r2SCAN+rVV10 run on freestanding (111)-oriented HfO2 thin film 5 cation layers thick, cut from the ferroelectric orthorhombic Pca2_1 phase, polar axis c, with 2 × (F⁻ added on the positive face and O replaced by F on the negative face) per 45 Å² cell (remark: not checked against measurements) finished: mean cation Bader charge in cation layer 1 (counted from the polarization's positive face) = 2.66 e, mean cation Bader charge in cation layer 2 (counted from the polarization's positive face) = 2.66 e, mean cation Bader charge in cation layer 3 (counted from the polarization's positive face) = 2.66 e, mean cation Bader charge in cation layer 4 (counted from the polarization's positive face) = 2.66 e, mean cation Bader charge in cation layer 5 (counted from the polarization's positive face) = 2.66 e
r2SCAN+rVV10 run on vacuum-separated ZrO2 (101) slab containing 5 cation planes and constructed from the tetragonal structure (space group P42/nmc), indexed on a 3.6 × 3.6 × 5.2 Å cell, with 1 × (O added as a peroxide) on each face per 45 Å² cell (remark: not checked against measurements) finished: mean cation Bader charge in cation layer 1 (counted from the surface, mean of both faces) = 2.67 e, mean cation Bader charge in cation layer 2 (counted from the surface, mean of both faces) = 2.69 e, mean cation Bader charge in cation layer 3 (counted from the surface, mean of both faces) = 2.69 e
r2SCAN+rVV10 run on a free-standing (101) film of 6 cation layers cut from polar orthorhombic (Pca21) Hf0.5Zr0.5O2, polar axis c, Hf and Zr in alternate planes, with 3 H2O taken up on each face and 1 × (H⁺ taken off on the positive face and H⁺ added on the negative face) per 37 Å² cell (remark: not checked against measurements) finished: mean cation Bader charge in cation layer 1 (counted from the polarization's positive face) = 2.67 e, mean cation Bader charge in cation layer 2 (counted from the polarization's positive face) = 2.68 e, mean cation Bader charge in cation layer 3 (counted from the polarization's positive face) = 2.67 e, mean cation Bader charge in cation layer 4 (counted from the polarization's positive face) = 2.67 e, mean cation Bader charge in cation layer 5 (counted from the polarization's positive face) = 2.68 e, mean cation Bader charge in cation layer 6 (counted from the polarization's positive face) = 2.67 e